{"compound": "LaAu2Zn2", "space_group": "I4/mmm", "system": "+0.5% [001] uniaxial strain", "method": "HISS+SOC", "volume [Å³/atom]": 21}
{"compound": "LiInSe2", "space_group": "I41/amd", "method": "DFT (r2SCAN)", "volume [Å³/atom]": 22}
{"compound": "CsNaPo", "space_group": "P4/nmm", "method": "DFT (r2SCAN)", "volume [Å³/atom]": 43}
{"compound": "ZrPtNi4", "space_group": "F-43m", "system": "at 2.5 GPa", "method": "DFT (r2SCAN)", "volume [Å³/atom]": 13}
{"compound": "Ag2TeI4", "space_group": "I4/m", "method": "DFT (r2SCAN)", "volume [Å³/atom]": 37}
{"compound": "Mg2ZnCdTe4", "space_group": "Pm", "method": "SevenNet-l3i5 (machine-learned potential)", "volume [Å³/atom]": 34}
{"compound": "CdI2-type HfS2", "method": "DFT (LDA)", "volume [Å³/atom]": 21}
{"compound": "Hg3Zn5S5Se3", "space_group": "P3m1", "system": "+2.4% biaxial strain in the (0001) plane", "method": "r²SCAN+rVV10", "volume [Å³/atom]": 23}
{"compound": "In2AlGaTe6", "space_group": "P1", "method": "PET-MAD-S 1.6 (machine-learned potential)", "volume [Å³/atom]": 34}
{"compound": "Ba4GeAs", "space_group": "P4/mmm", "method": "PET-MAD-S 1.6 (machine-learned potential)", "volume [Å³/atom]": 42}
{"compound": "WPtCuZn", "space_group": "F-43m", "method": "DFT (r2SCAN)", "volume [Å³/atom]": 14}
{"compound": "Pb5S2Se3", "space_group": "I4/mmm", "method": "mBEEF", "volume [Å³/atom]": 28}
{"compound": "NiSiGe", "space_group": "F-43m", "method": "optB88-vdW", "volume [Å³/atom]": 15}
{"compound": "zinc-blende MgSe", "space_group": "F-43m", "system": "+1.5% biaxial strain in the (111) plane", "method": "DFT-PBEsol", "volume [Å³/atom]": 27}
{"compound": "CuHf3N4", "space_group": "Pm-3m", "method": "BEEF-vdW", "volume [Å³/atom]": 11}
{"compound": "Co3RhFe2Ga2", "space_group": "Fmmm", "method": "DFT-PBEsol", "volume [Å³/atom]": 12}